Calculated properties

crystal  symmetry  case  method  result
Nb3GaSi5  P3121  (03-32) surface  r²SCAN  work function 4.40 eV
SbS₂  C2/m  -  r2SCAN+D4  shear modulus 16 GPa; Young's modulus 40 GPa